Crystal & Symmetry & Theory & Mean atomic volume [A^3/atom] \\
\hline
LiTlTe & P4/nmm, tetragonal & r2SCAN+rVV10 & 28 \\
Mg$_{3}$NiO$_{4}$ & I4/mmm, tetragonal & r2SCAN+U & 9 \\
LaCo$_{2}$GeN & Cmcm, orthorhombic & r²SCAN & 15 \\
Lu$_{2}$O$_{2}$(O$_{2}$) & C2/m, monoclinic & HSE & 12 \\